Calculated properties

| Compound | System | Theory | Remark | (+2/+1) charge transition level above the VBM of β-Ga2O3 [eV] |
|---|---|---|---|---|
| an O vacancy with 2 N in place of 2 O beside it near the interface of amorphous SiO2 on β-Ga2O3(-201) | 1.0 Å into the β-Ga2O3 from interface 1 | HSE06 | one site in one model; a metastable level; the defect moves or rebonds away from this site; includes a wider rearrangement of the stack; this method missed its lab check | 1.78 |